According to DD-PBE0 on HSE06 geometries, scandium at the lanthanum position in A-type lanthanum oxide (charge -1, spin 1/2, about Cs symmetry, nucleus: La with 7 O at 2.34 to 2.84 Å, with the most spin) (remark: hardly checked against measurements for such a metal; the cell is far too small for this state; the orbital term is left out, and may be large; the isotropic part lacks core polarization) has a ¹³⁹La Fermi contact hyperfine coupling of 9.86 MHz and a b(¹³⁹La) (A∥ = a_iso + 2b) of 4.99 MHz.